Simulation summary

Within MACE-MPA-0 (machine-learned potential), a neutral Zn monovacancy (site 4 of 4) in monoclinic Mg2S3Se3Zn4 in No. 8 (24-atom cell, from the pure elements) is found to have a ΔEf of 3.28 eV. Within r2SCAN meta-GGA, Ba2SeTe in Pmmn is found to have an atomic volume of 40.3 Å^3/atom.